{"formula": "BiGaInSb", "sg": "R3m, no. 160", "case": "+1.5% (10-10) biaxial strain", "xc": "PET-MAD-S 1.6 (machine-learned potential)", "cell volume per atom [Å³ per atom]": 34.3}